{"formula": "HfTaCS", "sg": "P6̄m2", "xc": "PBEsol", "average DOS within approximately ±0.2 eV of the Fermi level [states/eV per atom]": 0.320, "isotropic shear modulus μ (Hill approximation) [GPa]": 129.4, "aggregate Young's modulus Y (VRH) [GPa]": 321.9, "elastic stiffness coefficient c11 [GPa]": 354.1, "elastic stiffness coefficient c12 [GPa]": 105.8, "elastic stiffness coefficient c13 [GPa]": 152.2}
{"formula": "CaAuAg", "sg": "Imma", "xc": "r2SCAN+rVV10", "average DOS within approximately ±0.2 eV of the Fermi level [states/eV per atom]": 0.557}
{"formula": "CrB-type YGe", "sg": "Cmcm", "case": "+1.6% biaxial strain in the (001) plane, other dimensions held", "xc": "r2SCAN", "average DOS within approximately ±0.2 eV of the Fermi level [states/eV per atom]": 0.455, "⟨vF⟩ [10⁵ m/s]": 4.988, "E_strain [meV per atom]": 7.390, "average in-plane normal stress (+ tensile, − compressive) [GPa]": 3.116}
{"formula": "LaGeAl", "sg": "P6₃/mmc", "xc": "vdW-DF-cx", "remark": "doubtful", "average DOS within approximately ±0.2 eV of the Fermi level [states/eV per atom]": 0.258}
{"formula": "LaCoAl", "sg": "C2/m", "xc": "AM05", "average DOS within approximately ±0.2 eV of the Fermi level [states/eV per atom]": 0.709}
{"formula": "L12 Fe₃Ga", "sg": "Pm3̄m", "case": "[001]–[110] shear strain: +4.5%", "lab value": "unstrained Fe3Ga (Fm-3m): ordered moment = 2.18 μB (for Fe, 298 K, site D)", "xc": "rMS-RPBEl", "average DOS within approximately ±0.2 eV of the Fermi level [states/eV per atom]": 0.420, "⟨vF⟩ [10⁵ m/s]": 3.116, "electron spin polarization in an energy window around EF [%]": -56.18, "maximum local spin moment [μB]": 2.435, "E_strain [meV per atom]": 10.57, "shear component of the stress tensor [GPa]": 6.263}
{"formula": "CaCo₂SiSb", "sg": "I4mm", "case": "+2.4% biaxial (001) strain at constant perpendicular cell length", "xc": "optB88-vdW", "average DOS within approximately ±0.2 eV of the Fermi level [states/eV per atom]": 0.777}
{"formula": "NbRhPtZn", "sg": "I4̄m2", "xc": "LDA", "average DOS within approximately ±0.2 eV of the Fermi level [states/eV per atom]": 0.424, "⟨vF⟩ [10⁵ m/s]": 3.460}
{"formula": "Nb₂WCN₂", "sg": "Amm2", "case": "[010]–[001] shear strain: +3%", "xc": "HSE06", "average DOS within approximately ±0.2 eV of the Fermi level [states/eV per atom]": 0.080, "E_strain [meV per atom]": 6.921, "shear component of the stress tensor [GPa]": 6.989}
{"formula": "YSc₃C₂Te₂", "sg": "P3m1", "xc": "r2SCAN", "average DOS within approximately ±0.2 eV of the Fermi level [states/eV per atom]": 0.197}
{"formula": "SrLaCuGa", "sg": "F-43m", "case": "on the lattice of CaLaCuGa", "xc": "PBEsol", "average DOS within approximately ±0.2 eV of the Fermi level [states/eV per atom]": 0.619, "⟨vF⟩ [10⁵ m/s]": 4.972, "ħω_p (directional average) [eV]": 4.471, "orientationally averaged ρλ figure of merit [10⁻¹⁶ Ω m²]": 13.90}
{"formula": "Zn₂Si", "sg": "Fm3̄m", "case": "(001) in-plane biaxial strain of -2%", "xc": "r2SCAN+D4", "average DOS within approximately ±0.2 eV of the Fermi level [states/eV per atom]": 0.189, "⟨vF⟩ [10⁵ m/s]": 9.994, "E_strain [meV per atom]": 3.392, "average in-plane normal stress (+ tensile, − compressive) [GPa]": -2.216}